Computed values

| crystal | case | functional | remark | result |
|---|---|---|---|---|
| amorphous SiO2 with 4.1 OH per nm² | etch step (*O)3Si(OH) + HF(g) + HF(g) → (*O)2SiF(OH) + *OH + HF(g) (HF breaking the Si-O back bond, with a second HF as the proton's relay), at a site where one Si atom starts bonded to O at 1.59, O at 1.61, O at 1.64, O at 1.65 Å, 1.45 nm² cell | HSE06-D3(BJ)//r²SCAN+rVV10 | r2SCAN+rVV10 missed its lab check on barriers; a higher saddle may lie on the way; one patch of a glass that a learned potential made; one site of one small amorphous model; the saddle covers only part of the step; the surface is metastable, as it has a lower form | activation barrier relative to the adsorbed state 1.39 eV |
| Ge(111) surface with each topmost Ge atom bonded to one H atom | etch step (*Ge)Ge(OH)3 + HCl(g) → *GeH + GeCl(OH)3(g) (HCl breaking the last Ge-Ge back bond), in-plane cell area of 1.25 nm² | rev-vdW-DF2//r²SCAN+rVV10 | r2SCAN+rVV10 missed its lab check on barriers | activation barrier relative to the adsorbed reactants 1.48 eV; relative TS energy (separated reactants = 0) 1.04 eV; reverse activation barrier with respect to the adsorbed final state 1.18 eV |
| Si(100)-(2×1) with H-Si-Si-H surface dimers | reaction Si-H* + CoCp2 → Si-C5H5* + CoH(C5H5) (ligand's swap with surface hydrogen), surface supercell of 1.18 nm² | r²SCAN+rVV10 | not checked against measurements; a spin crossing wasn't calculated | activation barrier relative to the adsorbed state 1.37 eV; saddle-point energy relative to the separated reactants 0.84 eV; ΔE‡_rev (referenced to an intermediate) 0.44 eV; overall reaction barrier, maximum energy rise from any state to a subsequent state, including product desorption 2.40 eV |